{"compound": "Mn13Ge2", "space_group": "P-1", "method": "PBEsol", "density [g/cc]": 8.74, "decomposition energy ΔEd (compound minus competing phases) [meV/atom]": 78, "N(EF) [per eV per atom]": 1.06}